Simulation summary

triclinic Ti4FeCoIn2 in P-1, triclinic | HSE03 (remark: doubtful: it includes the strain energy of another functional's geometry) | alloy formation enthalpy from the C2/m parent compounds Ti2CoIn and Ti2FeIn 15.24 meV atom⁻¹